Calculated properties

Q: What does PBEsol+SOC give for L12 Ni3Sn in Pm-3m (+1% biaxial strain in the (001) plane)?
A: The mean Fermi velocity is 1.445 10⁵ m/s.

Q: What does MS2 give for NiAs-type scandium monotelluride (applied [1-100]–[11-20] shear of +0.75%) (remark: doubtful)?
A: The mean Fermi velocity is 3.123 10⁵ m/s.

Task: estimate the GW (G₀W₀@PBE) result for alpha-Ta2C in P-3m1 (+3.38% shear strain between [1-100] and [0001]).
Answer: mean Fermi velocity 4.215 10⁵ m/s

Task: estimate the PBEsol result for Cu2AuSn in P4/mmm (remark: doubtful).
Answer: mean Fermi velocity 10.64 10⁵ m/s